With r2SCAN+rVV10//rev-vdW-DF2, we obtain for an adlayer of N(CH3)2 on Si-terminated PtSi(011) (axes b < a < c) (1.58 nm² cell) (remark: not checked against measurements; the surface itself rearranges; a forced packing, past saturation) an E_f/adsorbate (mean) at 6.3 per nm², gas references CH4, NH3 and H2 of 1.35 eV and an E_f/adsorbate (mean) at 7.6 per nm², gas references CH4, NH3 and H2 of 2.19 eV.

With r2SCAN+rVV10, we obtain for SiH3(NiPr2) adsorbed on hydroxylated wurtzite ZnO(10-10), with 3.0 terminal OH, 3.0 bridging OH and 3.0 H2O per nm² (coverage 0.75 per nm², intact) (remark: not checked against measurements; at best metastable, as a reacted form is lower in r2SCAN+rVV10) an adsorbate binding energy E_b (more negative = stronger binding) of -0.70 eV.

Calculations on substitutional vanadium in rhodium in Fm-3m with r2SCAN + defect scattering theory yield a residual resistivity increase per at.% of defects, dilute limit of 2.28 μΩ cm per at.%.

With optB88-vdW//rev-vdW-DF2, we obtain for Nb(CH3)2Cl(ads) → Nb(CH3)Cl(ads) + CH3(ads) on NbSi2(10-12) with Si termination (remark: this method puts whole depositions too far uphill; the surface itself rearranges) a ΔE_rxn (species adsorbed separately) of -0.65 eV.

With PBEsol on rescaled r2SCAN geometries, we obtain for a free-standing 1.65 nm diameter [100] nanowire of MoSi2 in I4/mmm (51 atoms per repeat, as Mo17Si34, 300 K, current along the wire) (remark: not checked against measurements; functionals differ widely on its moments; its moments gain little, and may vanish with more k-points; the k-mesh may miscount a channel) a ballistic conductance at E − E_F = -0.2 eV of 8.37 G₀, a ballistic conductance at E − E_F = -0.1 eV of 8.30 G₀, a ballistic conductance at E − E_F = +0.1 eV of 7.03 G₀ and a ballistic conductance at E − E_F = +0.2 eV of 7.03 G₀.

Calculations on the gas-phase dissociation MoMe(CO) → MoMe + CO with r2SCAN-D4//ωB97X-D3(BJ) (remark: not checked against measurements) yield a dissociation energy at 0 K of 1.11 eV.

Calculations on an isolated pair of neutral Sc and Te atoms (lowest electronic state found, spin-unrestricted) with scalar-relativistic CCSD(T) (remark: unlike r2SCAN's) yield a number of unpaired electrons (n_α − n_β) at r = 1.5 Å of 1.

With LAK on r2SCAN geometries, we obtain for an O atom (bonded to 2 In, 1 Ga and 1 Zn at 1.82 to 2.25 Å) in a-InGaZnO4 model prepared by cooling at 270 K/ps (defect-free, quenched sample 8) (remark: such values missed their lab check; a learned potential made the glass) a ¹⁷O NMR quadrupolar coupling parameter C_Q of -3.42 MHz.

With r2SCAN ΔSCF on r2SCAN+rVV10 geometries, we obtain for a surface O atom (bonded to Si, and to Mg of the adsorbate; accepting an H bond from O; 0.2 Å below the adsorbate-free surface's top heavy atom) beside the adsorbed product of the step O-H* + O-Mg(C5H5)* → (O)2Mg* + CpH (earlier: MgCp2 binds at O-H and loses Cp as CpH) on amorphous SiO2 with 4.1 OH per nm² (coverage 0.69 per nm²) (remark: its lab check passed, but had no case like this; one small patch, and a learned potential made the glass; the surface is metastable, as it has a lower form; the product may have lower forms) an O 1s BE (vs. E_vac of the adsorbate-free surface, one-point calibration to experiment) of 536.62 eV, an E_B(O 1s) − E_B(substrate O 1s) of -1.59 eV, an initial-state term of ΔE_B(O 1s) relative to the substrate line of -1.41 eV and an O 1s final-state shift vs. the substrate line of -0.18 eV.

With RPBE on rescaled r2SCAN geometries, we obtain for an extra H atom in amorphous TaN (in one cell, at the highest saddle of the easiest endless path, with nearby atoms N 1.31, Ta 1.90, Ta 2.38 Å away, without zero-point energy) (remark: not checked against measurements; for H in metallic glasses such barriers are mostly above the measured ones; a learned potential made the glass) an overall activation barrier per atom for permeation from H2 in the gas phase of 1.40 eV and an activation energy for diffusion of 1.72 eV.

Calculations on the dissociation of adsorbed BBr3 into adsorbed BBr2 and Br on Mo(111) with harmonic transition-state theory on RPBE//rev-vdW-DF2 (remark: a reactant or product has no intact minimum) yield a lg(k_fwd/s⁻¹) at 200 °C of 12.6, a lg(k_fwd/s⁻¹) at 300 °C of 12.6, a lg(k_fwd/s⁻¹) at 400 °C of 12.6 and a log10 of the reactive uptake coefficient per gas-surface collision at T = 300 °C of 0.0.

Calculations on dissociative electron attachment to gas-phase PO2Br yielding PO2⁻ + Br with r2SCAN-D4//ωB97X-D3(BJ) (remark: not checked against measurements) yield a thermodynamic threshold (T = 0 K) of -0.27 eV.

With ωB97M-V//PBE0-D3(BJ), we obtain for the gas-phase reaction BiMe2(NCO) → BiMe2 + NCO (remark: not checked against measurements) a bond dissociation enthalpy at 298 K of 307.5 kJ mol⁻¹, a reaction Gibbs free energy at 298 K and 1 bar of 261 kJ mol⁻¹, a reaction Gibbs free energy at 500 K and 1 bar of 229 kJ mol⁻¹ and a reaction Gibbs free energy at 700 K and 1 bar of 196 kJ mol⁻¹.

Calculations on the gas-phase reaction cyclo[CH(CH3)CH2CH2CH2CH2] → cyclo[C(CH3)CH2CH2CH2CH2] + H with a collision-limit estimate on PBE0-D3(BJ) with Lindemann falloff (remark: not checked against measurements) yield an upper bound on the rate constant as log10(k/s⁻¹), 300 °C, 100 Pa N2 of -16.4.

With transition-state theory on r2SCAN+rVV10 (no better than guessing on published processes), we obtain for the initial uptake of tricarbonyl(trimethylenemethane)ruthenium after the inhibitor acetic acid (100 Pa; a layer with a one-molecule gap in each cell wherever it stays) on bare Ru(0001) versus β-Si3N4(0001) with 6.0 OH and 6.0 NH per nm² (precursor at 10 Pa) (remark: this method missed its lab check on sticking probabilities; first steps on ideal surfaces, not a film's selectivity; the limits are for a further step that takes 1 s or no time; the slab has a lower form; this approach missed its lab check on selectivity; uptake on Ru(0001) is rough; uptake on hydroxylated Si3N4 may be too low) a lower limit of lg of the ratio of uptake rates, Ru(0001) over hydroxylated Si3N4, at 350 °C of -5.7 and an upper end of the estimated range of log10 of the Ru(0001) versus hydroxylated Si3N4 uptake-rate ratio at 350 °C of -3.3.

Calculations on an In atom (bonded to 6 O at 2.11 to 2.26 Å) in amorphous oxide with a metal composition of In:Ga:Zn = 10:1:1 (defect-free, quenched sample 2) with r2SCAN (remark: such values missed their lab check, which had only other elements; a learned potential made the glass) yield a C_Q(¹¹⁵In) of -121 MHz and an asymmetry parameter of the nuclear quadrupole interaction of 0.79.

Calculations on substitutional Cr (CrSi) in diamond cubic silicon in Fd-3m (charge -1, spin 3/2, about C3v symmetry, nucleus: Si with 4 Si at 2.34 to 2.36 Å, 5.86 Å from the atom with the most spin, mean of 3 alike) with DD-PBE0 on HSE06 geometries yield a local spin population from Voronoi analysis of 0.007 electrons.

Calculations on initially unpassivated, dimerized germanium (100) in the buckled p(2×2) structure, after adsorbing 4.7 chlorine atoms per nm² (1.28 nm² cell) with r2SCAN+rVV10 yield an avg. Bader partial charge prior to modification, surface Ge binding 1 added Cl of 0.07 e, a mean net atomic charge (Bader) after modification, surface Ge with 1 added Cl neighbours of 0.51 e, a ⟨d(Ge–Ge)⟩ of the intact back bonds before modification for surface Ge bonded to 1 of the added Cl atoms of 2.500 Å and an average length of the unbroken Ge–Ge back bonds after surface modification, for surface Ge atoms with 1 added Cl attached of 2.476 Å.

With r2SCAN+rVV10, we obtain for an F atom (bonded to Si of the surface) of reacted CH2F2 (split into CH2F (on Si) and F (on Si)) on clean NiSi(010) surface (indexed in Pnma with b as the shortest axis) (coverage 0.89 per nm²) (remark: the thin slab distorts; the surface is metastable, as it has a lower form; other products may be lower) an adsorbate–surface F–Si bond length of 1.61 Å and a perpendicular height above the outermost heavy atom of the adsorbate-free substrate of 1.6 Å.

Calculations on an O atom (bonded to 2 In and 2 Ga at 1.82 to 2.59 Å) in amorphous oxide with a metal composition of In:Ga:Zn = 2:2:1 (defect-free, quenched sample 8) with LAK on r2SCAN geometries (remark: such values missed their lab check; a learned potential made the glass) yield a ¹⁷O NMR quadrupolar coupling parameter C_Q of 3.14 MHz.

Calculations on In-doped wurtzite ZnO with In on 12.5% of cation sites and charge-compensating vacancies on 6.25% of cation sites (stress-free, one quasi-random Zn39In6O48 cell) with LDA (remark: not checked against measurements; the gap is narrow, which makes responses unsure) yield a static dielectric constant in the c-plane, strain-clamped of 10.04 and an ε_33^S (static) of 11.90.

With rev-vdW-DF2, we obtain for SiH2F2* dissociation to SiH2F* + F* over the Ru/Si-terminated CsCl-type RuSi(110) slab (remark: it probably has a faster way to split) a d(F–Si) at the transition state for the bond being cleaved of 2.49 Å, a transition-state imaginary-mode wavenumber with immobile slab atoms, sign dropped of 92 cm^-1, a q_Bader(ads) at the TS of -0.42 e and a zero-point energy correction to the forward activation energy of -0.06 eV.

With r2SCAN, we obtain for self-localized holes in the peroxide configuration (q = +2) in an amorphous Ga-Zn-O network with 1 Ga to every 5 Zn (on atoms within a few Å of an O site at the top of the valence band, originally bonded to Zn at 1.93 Å, Zn at 2.01 Å, Zn at 2.04 Å, Zn at 2.08 Å) (remark: a learned potential made the glass; not checked against measurements, and a related check on crystals missed; one site in one model; the holes would rather be in the valence band) a (0/2+) thermodynamic transition level below the conduction band edge of 1.68 eV and a (0/2+) thermodynamic transition level above the valence band edge of -0.35 eV.

Calculations on O adsorbed on free-standing monolayer 1T-HfS2 with dielectric-dependent range-separated hybrid r2SCAN (remark: the same atoms are lower as another defect; no stable state was found at the charge between them; such values missed their lab check) yield a (2-/0) thermodynamic transition level above the valence band edge of 2.70 eV, a (2-/0) thermodynamic transition level below the conduction band edge of 0.36 eV and a vacuum-referenced (0/-2) charge transition level of -4.80 eV.